Computed values

Within r2SCAN meta-GGA, TiIrPdAl (F4̄3m, #216) is found to have an electrons per atom (filled shells, Al 3p) of 2.4 and a band centre from the Fermi level (filled shells, Al 3p) of -4.21 eV.
Within r2SCAN meta-GGA, Ti₃TaIn₂ (P3̄m1, #164) is found to have an electrons per atom (filled shells, In 5p) of 2.6 and a band centre from the Fermi level (filled shells, In 5p) of -2.47 eV.
Bi(TeO₃)F (P2₁/m, #11) was studied in r2SCAN meta-GGA, where its electrons per atom (filled shells, Te 5p) equals 1.9, its band centre from the valence band top (filled shells, Te 5p) equals -3.96 eV, its electrons per atom (filled shells, O 2p) equals 5.0, its band centre from the valence band top (filled shells, O 2p) equals -2.42 eV, its electrons per atom (filled shells, F 2p) equals 5.6 and its band centre from the valence band top (filled shells, F 2p) equals -3.52 eV.
Sc₄C₃ (I4̄3d, #220) was studied in r2SCAN meta-GGA, where its electrons per atom (filled shells, Sc 3d) equals 1.7, its electrons per atom (filled shells, C 2p) equals 3.5 and its band centre from the valence band top (filled shells, C 2p) equals -2.23 eV.